pristine Mo(110), reaction [C5H14NSi]* + Ru(EtCp)2 → EtCp* + [C5H14NSi]Ru(EtCp)* (Ru(EtCp)2 = bis(ethylcyclopentadienyl)ruthenium) at a full inhibitor layer of (dimethylamino)trimethylsilane (bound by SiMe3(NMe2) → SiC5H14N* + ½ H2; 2.0 per nm²), 1.54 nm² cell by optB88-vdW//r²SCAN+rVV10 (remark: not checked against measurements; from a constrained structure, not a true saddle) -> transition-state level, with the zero of energy at the separated reactants 3.70 eV, activation energy from the adsorbed state 4.65 eV
single gas-phase pair of neutral F and S atoms, lowest electronic state found, head-on collision, by centre-of-mass energy by scalar-relativistic MP2 (remark: not checked against measurements) -> minimum internuclear distance at a collision energy of 1 eV 1.225 Å, minimum internuclear distance at a collision energy of 3 eV 1.178 Å, minimum internuclear distance at a collision energy of 10 eV 1.075 Å, minimum internuclear distance at a collision energy of 30 eV 0.933 Å, minimum internuclear distance at a collision energy of 100 eV 0.746 Å, minimum internuclear distance at a collision energy of 300 eV 0.554 Å
gas-phase reaction ZnMe(NHtBu) → ZnMe + NHtBu by a collision-limit estimate on PBE0-D3(BJ) (remark: not checked against measurements) -> upper-limit estimate of log10(k∞ / s⁻¹) at T = 200 °C -16.1, upper-limit estimate of log10(k∞ / s⁻¹) at T = 300 °C -10.0, upper-limit estimate of log10(k∞ / s⁻¹) at T = 400 °C -5.8
tetragonal WSi2 in I4/mmm, substrate-free layer, 2.97 nm thick, parallel to the (101) plane, 30 atomic layers, both faces Si-terminated and cut 0.99 Å above the next W layer, 300 K, current along [1-1-1] by RPBE on rescaled r²SCAN geometries (remark: not checked against measurements) -> width-normalized ballistic conductance 9.29 G₀/nm, ballistic electrical conductance divided by cross-section area 0.240 ×10¹⁵ S/m², area-normalized ballistic conductance relative to bulk 1.51, ratio of electrical conductivity to that of the bulk for a common constant relaxation time 0.691
BaTiO3 perovskite (1 Ca_Ti + 1 O vacancy per 8 f.u.), lowest arrangement found, stress-free, space group P1 by HSE06 on r²SCAN+rVV10 geometries (remark: not checked against measurements; a lower form of the perovskite cell exists; functionals give different space groups) -> calculated bandgap 3.83 eV
pseudomorphic Ru on Ir(100) by rev-vdW-DF2 (remark: the same calculation in r2SCAN+rVV10 missed its lab check on wetting) -> incremental formation energy per atom of layer 1 vs. unstrained bulk metal (negative values indicate wetting) 0.19 eV, ΔE per atom for adding monolayer 2 from unstrained bulk metal 0.02 eV, ΔE per atom for adding monolayer 3 from unstrained bulk metal 0.14 eV, energy per unit area to cover the bare substrate with one monolayer taken from the bulk metal 0.40 J/m^2, binding energy per atom of the first monolayer relative to free atoms (positive = bound) 6.97 eV, overlayer-to-subsurface energy difference per atom, E_sub − E_surf, for the first ML capped by one substrate layer -0.33 eV
the aqueous cleavage of the Si-O bond of SiF2-O in the ring SiF2O(SiH2O)3 (a cluster model of SiO2) by acid hydrolysis with H3O⁺, 3 further explicit waters, etchant at 1 mol/L, associative path by ωB97M-V/C-PCM//B3LYP-D4 (remark: this method missed its lab check; the change with temperature is unreliable; probably too high, as the hydronium must stay beside the bond) -> decadic logarithm of the Eyring–Polanyi rate per bond in s⁻¹ at 80 °C with etchant at 1 mol dm⁻³ -4.7, decadic logarithm of the Eyring–Polanyi rate per bond in s⁻¹ at 160 °C with etchant at 1 mol dm⁻³ -3.6
electron-induced dipolar dissociation of gaseous RuO2Cl2 into O⁻ and RuOCl2⁺ by ωB97M-V//ωB97X-D3(BJ) (remark: not checked against measurements; unsure, as CCSD(T) disagrees) -> 0 K thermochemical threshold energy 11.90 eV
third intermediate in the aqueous cleavage of the Si-N bond of Si(NH2)3-N(SiH3)2 (a cluster model of silicon nitride) by H2SO4, 3 further explicit waters, etchant at 1 mol/L, its parts already together, associative path; at this point: adduct by B3LYP-D4/C-PCM -> length of the Si–N bond to the leaving group 1.730 Å, internuclear separation R(Si–O) of the new bond 1.632 Å, angle between the newly bound group and the leaving group at the reaction center 118 deg
reaction 2 Ni(acac)2(g) + SiCl4(g) + 16 H2(g) → Ni2Si(s) + 10 C2H4(g) + 4 HCl(g) + 8 H2O(g), acac: acetylacetonate by RPBE//rev-vdW-DF2 (remark: this method missed its lab check, putting depositions too far uphill) -> ZPE-uncorrected reaction energy (electronic energies only) -0.26 eV, reaction free energy ΔG(T = 200 °C, pi = 1 bar for each gas) -2.89 eV, reaction free energy ΔG(T = 300 °C, pi = 1 bar for each gas) -3.78 eV, reaction free energy ΔG(T = 400 °C, pi = 1 bar for each gas) -4.62 eV
ALD surface step Al(N(CH3)2)Cl2* → AlCl2* + N(CH3)2* on the Al/Rh-terminated RhAl(110) slab by RPBE//rev-vdW-DF2 -> ETS − EIS, with the adsorbed reactant as initial state 0.80 eV, transition-state energy relative to the gas-phase reactant -0.20 eV
dissociation step *CH3NH2 → *CH3 + *NH2 on the (10-11) facet of Ru by optB88-vdW//rev-vdW-DF2 (remark: the same calculation in rev-vdW-DF2 missed its lab check) -> ETS − EIS, with the adsorbed reactant as initial state 1.67 eV, transition-state energy relative to the gas-phase reactant 0.23 eV
Si(111), with one H on each top Si atom, reaction Si-H* + GaMe3 → Si-GaMe2* + CH4 (ligand exchange on a hydrogen-ended surface), 1.15 nm² cell by r²SCAN+rVV10 (remark: not checked against measurements) -> binding energy of the reactant to the surface (negative if bound) -0.39 eV, ΔE_rxn (separated reactants → separated products) -0.93 eV, energy of reaction with all products still adsorbed, relative to the isolated reactants -1.08 eV, desorption energy E_des of the gaseous product 0.15 eV
a free-standing (001) film of 6 cation layers cut from monoclinic (P21/c) Hf0.5Zr0.5O2, Hf and Zr in alternate planes, bare by r²SCAN+rVV10 (remark: this method missed its lab check) -> (d_1,2 − d_bulk)/d_bulk for cation planes numbered from the face with higher E_vac 1.6 %, (d_2,3 − d_bulk)/d_bulk for cation planes numbered from the face with higher E_vac 1.3 %, (d_3,4 − d_bulk)/d_bulk for cation planes numbered from the face with higher E_vac 1.0 %, (d_4,5 − d_bulk)/d_bulk for cation planes numbered from the face with higher E_vac 1.3 %, (d_5,6 − d_bulk)/d_bulk for cation planes numbered from the face with higher E_vac 1.6 %
free-standing pristine monolayer 1H-WS2 by r²SCAN+rVV10 -> in-plane lattice constant 3.175 Å
gas-phase dissociation Co(CO)2(NO)(NCMe)⁺ → Co(CO)2(NCMe)⁺ + NO, NCMe: acetonitrile by ωB97M-V//ωB97X-D3(BJ) (remark: not checked against measurements; spin-contaminated) -> dissociation energy (T = 0 K) 0.73 eV